DFT results

| compound | case | theory | remark | binding energy of H relative to a free H atom (positive if bound), charge state +2 before and after binding [eV] |
|---|---|---|---|---|
| B substituting for C, plus added H, near the SiO2/4H-SiC(11-20) interface | interface 1, depth 2.2 Å on the 4H-SiC side | r²SCAN | one site in one model; includes a wider rearrangement of the stack; the passivant doesn't stay bonded at the defect; its depth differs with its charge; not checked against measurements | 2.35 |